First-principles data

We ran DFT (LDA) on the Hf$_{2}$ZrNbN$_{4}$(11-20) surface (R-3m) (6.3 Å thick) and found that its work function Φ is 3.1 eV.